Relaxed structures from a DFT study of La substituting for Hf at the (011) twin boundary in monoclinic HfO2

They can include metastable forms and reference structures, such as a clean host or a free molecule. Learned potentials proposed many of the starting structures, and made any amorphous part.

A periodic cell (Hf107LaO216, charge -1), relaxed in r2SCAN:
324
Lattice="9.3556 -7.3571 0 5.9847 7.3571 0 -0.0218 0.1695 32.8333" pbc="T T T"
O 9.639 -6.727 0.216
O 5.393 0.632 0.188
O 10.515 0.629 0.215
O 5.922 -1.963 1.079
O 11.052 -1.963 1.076
O 6.807 5.393 1.09
O 8.313 -2.893 1.432
O 3.019 0.918 1.415
O 8.135 0.933 1.409
O 13.248 0.937 1.418
O 4.079 4.452 1.434
O 9.182 4.453 1.431
Hf 8.997 -5.005 1.48
Hf 4.758 2.334 1.478
Hf 9.86 2.347 1.476
Hf 4.298 -0.883 1.646
Hf 9.431 -0.889 1.641
Hf 14.544 -0.873 1.657
O 10.748 -4.444 2.28
O 6.5 2.921 2.29
O 11.607 2.911 2.271
O 9.534 -6.734 2.693
O 5.319 0.599 2.663
O 10.392 0.61 2.692
Hf 6.74 -2.797 2.947
Hf 11.901 -2.809 2.933
Hf 7.647 4.57 2.96
O 2.68 -0.876 3.18
O 7.807 -0.868 3.173
O 12.921 -0.866 3.17
O 7.902 -4.649 3.33
Hf 7.175 1.168 3.335
Hf 12.259 1.153 3.341
O 3.672 2.646 3.323
O 8.783 2.71 3.349
O 4.958 -1.919 3.443
O 10.113 -1.932 3.447
Hf 2.05 1.158 3.355
O 5.879 5.45 3.451
O 10.359 -5.377 4.922
O 12.659 -2.796 4.86
O 7.244 -2.731 4.938
O 6.116 1.922 4.899
O 11.239 2.001 4.897
Hf 8.978 -1.207 5.009
O 8.281 4.613 4.987
Hf 3.901 -1.248 5.065
Hf 14.135 -1.241 5.058
O 3.233 0.764 5.122
O 8.334 0.821 5.13
O 13.444 0.794 5.105
Hf 8.496 -4.625 5.385
Hf 4.353 2.716 5.409
Hf 9.433 2.763 5.426
O 10.699 -0.514 5.827
O 6.54 6.691 5.929
O 9.394 -2.958 5.991
O 5.635 -0.639 5.968
O 4.561 -2.992 6.072
O 5.455 4.346 6.062
Hf 1.675 0.905 6.678
Hf 6.81 0.923 6.681
Hf 11.891 0.922 6.652
O 6.979 -4.509 6.918
La 11.4 -2.557 6.918
Hf 6.362 -2.444 6.916
O 2.88 2.639 6.928
O 7.87 2.869 6.923
Hf 7.219 4.903 6.936
O 13.137 -0.842 7.035
O 2.807 -0.964 7.053
O 7.907 -0.937 7.057
O 9.276 -5.529 7.214
O 10.129 1.816 7.235
O 5.12 1.83 7.264
O 5.222 -1.803 8.518
O 6.095 5.555 8.521
O 10.325 -1.663 8.714
O 2.304 0.933 8.732
O 7.435 0.98 8.722
O 12.511 0.978 8.723
Hf 8.12 -4.912 8.793
O 7.488 -2.861 8.816
Hf 3.909 2.422 8.83
Hf 9.004 2.455 8.817
O 8.363 4.497 8.832
O 12.674 -2.896 8.97
Hf 3.456 -0.933 9.08
Hf 8.544 -0.913 9.111
Hf 13.669 -0.925 9.069
O 9.91 -4.342 9.663
O 5.66 3.008 9.738
O 10.766 3.016 9.71
O 8.829 -6.695 9.759
O 4.601 0.643 9.789
O 9.667 0.687 9.845
Hf 5.927 -2.753 10.315
Hf 6.795 4.612 10.324
Hf 11.016 -2.745 10.361
O 1.89 -0.798 10.61
O 6.979 -0.789 10.618
O 12.125 -0.783 10.627
Hf 1.218 1.237 10.67
Hf 11.447 1.243 10.677
Hf 6.345 1.25 10.691
O 7.071 -4.61 10.751
O 4.135 -1.932 10.839
O 2.804 2.706 10.783
O 7.941 2.753 10.767
O 9.183 -1.988 10.892
O 5.044 5.47 10.856
O 9.477 -5.429 12.271
O 5.229 1.906 12.287
O 10.357 1.927 12.292
O 6.551 -2.705 12.394
O 11.675 -2.698 12.401
Hf 3.058 -1.164 12.395
Hf 8.158 -1.161 12.411
Hf 13.294 -1.154 12.393
O 7.433 4.659 12.395
O 2.411 0.862 12.563
O 7.531 0.879 12.555
O 12.65 0.883 12.555
Hf 7.699 -4.559 12.774
Hf 3.451 2.787 12.78
Hf 8.573 2.795 12.781
O 4.922 -0.616 13.067
O 10.035 -0.611 13.063
O 5.796 6.753 13.077
O 4.6 4.434 13.439
O 8.824 -2.917 13.484
O 9.707 4.437 13.451
Hf 0.803 0.884 14.091
Hf 5.907 0.882 14.092
Hf 11.028 0.886 14.085
O 6.151 -4.455 14.302
O 11.263 -4.455 14.299
Hf 5.463 -2.349 14.266
Hf 10.577 -2.342 14.264
O 2.088 -0.937 14.324
O 7.191 -0.928 14.33
O 12.317 -0.927 14.32
O 7.021 2.9 14.299
Hf 6.337 5.01 14.262
O 8.53 -5.396 14.64
O 4.284 1.963 14.647
O 9.401 1.962 14.646
O 4.825 -0.623 15.54
O 9.939 -0.631 15.536
O 5.701 6.726 15.548
Hf 7.404 -4.603 16.067
O 6.579 -2.691 16.076
O 11.689 -2.689 16.075
Hf 2.95 -1.053 16.139
Hf 8.064 -1.056 16.142
Hf 13.175 -1.049 16.137
Hf 8.269 2.749 16.071
Hf 3.157 2.755 16.072
O 7.449 4.662 16.076
O 1.942 0.95 16.173
O 7.057 0.949 16.178
O 12.172 0.95 16.176
O 3.951 -2.925 16.326
O 9.059 -2.929 16.343
O 4.816 4.428 16.327
O 8.531 -5.432 17.55
O 4.288 1.926 17.55
O 9.403 1.928 17.551
Hf 5.359 -2.548 17.821
Hf 10.473 -2.547 17.825
Hf 6.228 4.811 17.818
O 1.79 -1.041 17.904
O 6.903 -1.041 17.907
O 12.017 -1.04 17.905
O 6.14 -4.511 17.96
O 11.253 -4.511 17.96
O 7.009 2.846 17.961
Hf 0.809 0.861 18.056
Hf 5.922 0.862 18.057
Hf 11.038 0.864 18.056
O 4.416 -0.72 18.293
O 9.528 -0.719 18.291
O 14.644 -0.719 18.297
O 8.911 -3.105 19.074
O 4.665 4.253 19.066
O 9.779 4.253 19.066
Hf 7.689 -4.67 19.408
Hf 3.446 2.687 19.408
Hf 8.559 2.688 19.407
O 2.333 0.793 19.618
O 7.446 0.794 19.619
O 12.56 0.794 19.619
Hf 2.96 -1.259 19.722
Hf 8.074 -1.259 19.723
Hf 13.188 -1.259 19.723
O 6.518 -2.703 19.828
O 11.631 -2.702 19.828
O 7.389 4.655 19.828
O 9.317 -5.837 19.924
O 5.074 1.52 19.924
O 10.188 1.521 19.924
O 4.261 -1.598 21.248
O 9.376 -1.596 21.248
O 5.132 5.759 21.248
O 7.013 -4.67 21.421
O 2.771 2.687 21.421
O 7.884 2.687 21.421
Hf 1.2 1.232 21.504
Hf 6.313 1.233 21.504
Hf 11.427 1.233 21.504
O 1.874 -0.783 21.613
O 6.988 -0.783 21.613
O 12.101 -0.783 21.613
Hf 5.873 -2.741 21.827
Hf 10.986 -2.741 21.827
Hf 6.744 4.616 21.827
O 9.745 -4.289 22.226
O 5.503 3.068 22.226
O 10.616 3.068 22.226
O 8.916 -6.664 22.631
O 4.674 0.694 22.631
O 9.788 0.694 22.632
Hf 3.443 -0.852 23.066
Hf 8.557 -0.852 23.066
Hf 13.67 -0.852 23.067
O 7.447 -2.812 23.285
O 12.56 -2.812 23.285
O 8.318 4.545 23.285
Hf 8.112 -4.839 23.369
Hf 3.87 2.519 23.369
Hf 8.984 2.519 23.369
O 2.311 1.06 23.478
O 7.424 1.061 23.477
O 12.538 1.06 23.478
O 5.078 -1.959 23.649
O 10.191 -1.96 23.649
O 5.949 5.397 23.649
O 9.362 -5.23 24.917
O 5.119 2.128 24.917
O 10.234 2.128 24.917
O 2.773 -0.892 25.088
O 7.887 -0.892 25.088
O 13 -0.892 25.088
Hf 6.327 -2.351 25.198
Hf 11.441 -2.351 25.198
Hf 7.199 5.006 25.198
O 6.993 -4.378 25.282
O 2.751 2.979 25.282
O 7.865 2.98 25.282
Hf 1.641 1.019 25.501
Hf 6.754 1.02 25.5
Hf 11.868 1.019 25.501
O 5.523 -0.526 25.934
O 10.636 -0.526 25.933
O 6.394 6.831 25.933
O 4.695 -2.9 26.34
O 9.808 -2.901 26.34
O 5.566 4.457 26.341
Hf 8.567 -4.449 26.741
Hf 4.325 2.909 26.74
Hf 9.439 2.909 26.74
O 3.21 0.951 26.954
O 8.323 0.951 26.952
O 13.436 0.951 26.954
O 7.427 -2.519 27.144
O 12.54 -2.519 27.145
Hf 3.885 -1.064 27.064
Hf 8.998 -1.065 27.062
Hf 14.112 -1.064 27.063
O 8.298 4.839 27.145
O 10.178 -5.594 27.319
O 5.936 1.765 27.317
O 11.049 1.763 27.318
O 5.123 -1.352 28.642
O 10.238 -1.352 28.64
O 5.995 6.008 28.642
O 7.921 -4.487 28.738
O 3.679 2.87 28.738
O 8.792 2.871 28.736
Hf 2.124 1.427 28.847
Hf 7.237 1.427 28.844
Hf 12.351 1.427 28.846
O 2.751 -0.625 28.949
O 7.866 -0.625 28.946
O 12.979 -0.625 28.949
Hf 6.75 -2.519 29.159
Hf 11.865 -2.521 29.158
Hf 7.621 4.838 29.159
O 5.528 -4.084 29.491
O 10.642 -4.084 29.493
O 6.4 3.273 29.495
O 0.669 0.888 30.28
O 5.782 0.887 30.272
O 10.895 0.887 30.277
Hf 4.273 -0.694 30.513
Hf 9.389 -0.694 30.506
Hf 14.501 -0.692 30.511
O 8.301 -2.677 30.605
O 4.06 4.677 30.606
O 9.171 4.679 30.605
Hf 9.083 -4.639 30.747
O 3.294 1.211 30.664
O 8.409 1.21 30.66
O 13.521 1.212 30.664
Hf 4.842 2.713 30.749
Hf 9.954 2.717 30.743
O 5.911 -1.757 31.013
O 11.024 -1.76 31.012
O 6.779 5.599 31.015
O 10.499 -4.263 32.228
O 6.261 3.098 32.229
O 11.371 3.095 32.224
O 3.139 -0.782 32.388
O 8.259 -0.778 32.389
O 13.372 -0.778 32.39
Hf 2.136 1.222 32.435
Hf 7.251 1.22 32.427
Hf 12.366 1.226 32.436
O 7.869 -4.495 32.496
Hf 7.042 -2.581 32.496
Hf 12.164 -2.582 32.49
O 3.625 2.858 32.498
O 8.74 2.858 32.491
Hf 7.907 4.77 32.496

A periodic cell (Hf107LaO216, charge -1), relaxed in r2SCAN:
324
Lattice="9.3556 -7.3571 0 5.9847 7.3571 0 -0.0218 0.1695 32.8333" pbc="T T T"
O 9.635 -6.725 0.19
O 5.397 0.631 0.201
O 10.511 0.623 0.198
O 5.936 -1.961 1.091
O 11.052 -1.962 1.091
O 6.807 5.397 1.097
O 8.316 -2.9 1.439
O 3.019 0.928 1.417
O 8.145 0.928 1.408
O 13.248 0.937 1.414
O 4.074 4.455 1.438
O 9.185 4.455 1.436
Hf 9 -5.01 1.475
Hf 4.759 2.342 1.474
Hf 9.874 2.349 1.472
Hf 9.429 -0.881 1.645
Hf 14.533 -0.883 1.647
Hf 4.308 -0.886 1.653
O 10.736 -4.434 2.299
O 6.513 2.917 2.253
O 11.614 2.921 2.287
O 9.54 -6.753 2.66
O 5.302 0.611 2.675
O 10.414 0.616 2.671
Hf 6.763 -2.795 2.957
Hf 11.886 -2.786 2.957
Hf 7.638 4.559 2.963
O 2.686 -0.883 3.183
O 7.805 -0.879 3.183
O 12.926 -0.861 3.175
O 7.904 -4.659 3.343
Hf 2.043 1.155 3.345
Hf 7.179 1.161 3.326
Hf 12.278 1.164 3.343
O 3.661 2.698 3.337
O 8.785 2.705 3.344
O 4.98 -1.927 3.445
O 10.107 -1.906 3.45
O 5.859 5.43 3.467
O 6.153 1.988 4.846
O 10.293 -5.47 4.882
O 11.201 1.933 4.899
O 7.395 -2.753 4.97
O 12.533 -2.706 4.955
Hf 8.991 -1.25 5.047
O 8.265 4.61 4.987
Hf 3.89 -1.243 5.061
Hf 14.118 -1.237 5.067
O 3.211 0.783 5.111
O 8.358 0.789 5.119
O 13.446 0.798 5.128
Hf 8.541 -4.611 5.414
Hf 4.32 2.745 5.377
Hf 9.409 2.753 5.423
O 5.67 -0.686 5.892
O 10.735 -0.643 5.949
O 4.57 -3.016 6.028
O 9.677 -3.007 6
O 6.508 6.695 5.979
O 5.426 4.342 6.074
Hf 6.792 0.914 6.627
Hf 1.667 0.925 6.669
Hf 11.881 0.933 6.658
O 2.662 2.896 6.767
O 6.974 -4.497 6.906
Hf 6.333 -2.455 6.92
Hf 11.428 -2.422 6.908
O 7.849 2.861 6.922
Hf 7.216 4.912 6.944
O 2.825 -0.977 7.014
O 7.901 -0.98 7.016
O 13.032 -0.933 7.005
O 5.011 1.664 7.024
O 9.241 -5.555 7.217
O 10.115 1.803 7.219
O 5.207 -1.815 8.503
O 10.217 -1.829 8.473
O 6.061 5.529 8.524
O 2.2 0.842 8.702
O 7.429 0.937 8.681
O 12.529 0.964 8.685
Hf 8.117 -4.903 8.801
O 7.467 -2.869 8.815
O 12.456 -2.638 8.809
Hf 8.975 2.444 8.822
La 3.936 2.558 8.819
O 8.357 4.509 8.82
Hf 3.446 -0.922 9.086
Hf 8.526 -0.923 9.057
Hf 13.661 -0.905 9.059
O 9.881 -4.346 9.675
O 5.942 2.958 9.747
O 10.776 2.992 9.666
O 8.796 -6.691 9.808
O 9.701 0.639 9.77
O 4.637 0.514 9.911
Hf 5.903 -2.762 10.312
Hf 10.983 -2.715 10.329
Hf 6.841 4.625 10.353
O 1.892 -0.794 10.633
O 7.003 -0.821 10.608
O 12.103 -0.763 10.616
Hf 1.202 1.242 10.679
Hf 6.359 1.207 10.729
Hf 11.435 1.248 10.673
O 7.055 -4.613 10.75
O 4.098 -2.001 10.841
O 9.22 -1.922 10.839
O 8.093 2.732 10.8
O 4.977 5.377 10.815
O 2.677 2.796 10.878
O 9.458 -5.45 12.287
O 5.224 1.932 12.291
O 10.378 1.92 12.295
O 6.553 -2.71 12.389
O 11.665 -2.645 12.415
Hf 3.078 -1.152 12.397
Hf 8.161 -1.167 12.402
Hf 13.286 -1.158 12.382
O 7.434 4.649 12.408
O 2.415 0.867 12.568
O 7.529 0.868 12.565
O 12.656 0.876 12.557
Hf 7.69 -4.57 12.778
Hf 3.435 2.809 12.804
Hf 8.596 2.798 12.79
O 4.944 -0.61 13.046
O 5.803 6.735 13.045
O 10.018 -0.599 13.075
O 8.836 -2.921 13.448
O 4.588 4.444 13.458
O 9.714 4.446 13.467
Hf 0.792 0.874 14.08
Hf 5.906 0.889 14.097
Hf 11.038 0.884 14.092
O 6.155 -4.453 14.306
O 11.257 -4.451 14.303
Hf 5.477 -2.346 14.261
Hf 10.578 -2.334 14.259
O 2.088 -0.937 14.32
O 7.201 -0.933 14.328
O 12.318 -0.918 14.322
O 7.024 2.894 14.306
Hf 6.34 5.005 14.257
O 8.53 -5.393 14.648
O 4.285 1.964 14.662
O 9.415 1.963 14.659
O 4.821 -0.628 15.522
O 9.943 -0.632 15.549
O 5.697 6.727 15.522
Hf 7.408 -4.6 16.075
O 6.574 -2.688 16.08
O 11.689 -2.688 16.073
Hf 2.948 -1.056 16.135
Hf 8.064 -1.051 16.144
Hf 13.179 -1.052 16.136
Hf 3.151 2.752 16.081
Hf 8.272 2.751 16.075
O 7.446 4.665 16.075
O 1.942 0.948 16.181
O 7.055 0.948 16.182
O 12.176 0.952 16.183
O 3.943 -2.925 16.347
O 9.054 -2.928 16.342
O 4.815 4.432 16.343
O 8.536 -5.429 17.556
O 4.291 1.93 17.559
O 9.404 1.926 17.558
Hf 5.36 -2.548 17.828
Hf 10.473 -2.543 17.822
Hf 6.231 4.809 17.824
O 1.793 -1.043 17.907
O 6.906 -1.04 17.912
O 12.02 -1.041 17.907
O 6.144 -4.51 17.966
O 11.255 -4.508 17.965
O 7.014 2.847 17.966
Hf 0.814 0.862 18.06
Hf 5.925 0.864 18.064
Hf 11.042 0.864 18.058
O 4.419 -0.717 18.294
O 9.532 -0.718 18.299
O 14.646 -0.718 18.29
O 8.914 -3.103 19.076
O 4.673 4.254 19.078
O 9.786 4.253 19.08
Hf 7.693 -4.668 19.412
Hf 3.45 2.69 19.413
Hf 8.565 2.688 19.412
O 2.336 0.795 19.622
O 7.449 0.795 19.625
O 12.563 0.795 19.622
Hf 2.964 -1.257 19.725
Hf 8.078 -1.258 19.727
Hf 13.191 -1.257 19.724
O 6.523 -2.701 19.834
O 11.636 -2.7 19.833
O 7.394 4.656 19.833
O 9.319 -5.838 19.929
O 5.077 1.521 19.931
O 10.192 1.521 19.929
O 4.265 -1.593 21.253
O 9.379 -1.595 21.254
O 5.137 5.764 21.252
O 7.017 -4.669 21.426
O 2.774 2.688 21.426
O 7.888 2.689 21.427
Hf 1.203 1.234 21.508
Hf 6.317 1.234 21.509
Hf 11.43 1.234 21.507
O 1.878 -0.781 21.617
O 6.991 -0.781 21.619
O 12.105 -0.781 21.617
Hf 5.876 -2.739 21.831
Hf 10.99 -2.739 21.831
Hf 6.747 4.619 21.83
O 9.748 -4.287 22.23
O 5.506 3.07 22.231
O 10.62 3.07 22.231
O 8.921 -6.661 22.638
O 4.678 0.696 22.638
O 9.792 0.696 22.637
Hf 3.447 -0.85 23.07
Hf 8.561 -0.85 23.071
Hf 13.673 -0.85 23.07
O 7.45 -2.81 23.29
O 12.564 -2.81 23.289
O 8.321 4.548 23.289
Hf 8.116 -4.836 23.372
Hf 3.874 2.521 23.373
Hf 8.987 2.521 23.372
O 2.314 1.062 23.483
O 7.428 1.062 23.483
O 12.541 1.062 23.483
O 5.081 -1.958 23.654
O 10.195 -1.958 23.654
O 5.953 5.4 23.654
O 9.365 -5.227 24.922
O 5.123 2.13 24.922
O 10.236 2.129 24.922
O 2.777 -0.891 25.093
O 7.89 -0.891 25.093
O 13.004 -0.891 25.093
Hf 6.331 -2.349 25.202
Hf 11.445 -2.349 25.202
Hf 7.202 5.008 25.202
O 6.996 -4.376 25.286
O 2.755 2.982 25.286
O 7.868 2.982 25.286
Hf 1.644 1.022 25.504
Hf 6.758 1.021 25.504
Hf 11.871 1.022 25.505
O 5.527 -0.524 25.939
O 10.64 -0.524 25.939
O 6.398 6.833 25.94
O 4.698 -2.898 26.345
O 9.812 -2.898 26.345
O 5.57 4.459 26.345
Hf 8.57 -4.446 26.744
Hf 4.329 2.911 26.744
Hf 9.442 2.911 26.744
O 3.213 0.953 26.957
O 8.327 0.953 26.958
O 13.44 0.953 26.958
O 7.43 -2.518 27.15
Hf 3.888 -1.063 27.067
Hf 9.001 -1.063 27.067
Hf 14.115 -1.063 27.067
O 12.544 -2.517 27.15
O 8.301 4.84 27.15
O 10.182 -5.589 27.323
O 5.939 1.765 27.323
O 11.054 1.768 27.323
O 5.126 -1.351 28.647
O 10.24 -1.351 28.647
O 5.997 6.006 28.647
O 7.926 -4.485 28.743
O 3.683 2.872 28.743
O 8.797 2.872 28.743
Hf 2.127 1.429 28.848
Hf 7.241 1.429 28.848
Hf 12.355 1.429 28.849
O 2.755 -0.624 28.952
O 7.868 -0.624 28.952
O 12.982 -0.623 28.953
Hf 6.756 -2.518 29.164
Hf 11.868 -2.517 29.163
Hf 7.625 4.839 29.163
O 5.535 -4.083 29.505
O 10.649 -4.083 29.505
O 6.404 3.274 29.497
O 0.67 0.889 30.274
O 5.787 0.888 30.28
O 10.899 0.89 30.278
Hf 4.277 -0.694 30.515
Hf 9.392 -0.692 30.514
Hf 14.505 -0.691 30.515
O 8.305 -2.676 30.61
O 4.061 4.681 30.611
O 9.174 4.681 30.611
O 3.297 1.209 30.666
O 8.412 1.211 30.665
O 13.524 1.211 30.667
Hf 4.841 2.716 30.746
Hf 9.087 -4.641 30.753
Hf 9.956 2.718 30.75
O 5.912 -1.758 31.02
O 11.026 -1.757 31.02
O 6.784 5.602 31.021
O 10.498 -4.259 32.244
O 6.256 3.099 32.228
O 11.363 3.095 32.246
O 3.143 -0.78 32.395
O 8.258 -0.78 32.393
O 13.372 -0.78 32.398
Hf 2.139 1.219 32.434
Hf 7.251 1.226 32.429
Hf 12.365 1.223 32.432
O 7.865 -4.493 32.495
Hf 7.046 -2.579 32.5
Hf 12.158 -2.585 32.499
O 3.626 2.859 32.496
O 8.736 2.86 32.495
Hf 7.91 4.773 32.504
